Compound & Functional & Remark & Formation energy [eV/atom] \\
\hline
Si$_{0.59}$Ta$_{0.41}$O$_{2.21}$ glass & r²SCAN & a learned potential made the glass & -2.927 \\